DFT (LDA) predicts that AgHg2InS4 [I-42m, #121] ([001] axis strained uniaxially by +2%) has a lowest zone-center optical phonon frequency (negative if imaginary) of 20.41 cm⁻¹.